Calculations on rhombohedral Ga3Si5P2 in R-3m with PBEsol, Reuss's bound at 300 K yield a PBEsol Reuss bulk modulus K_R at room temperature of 82.2 GPa.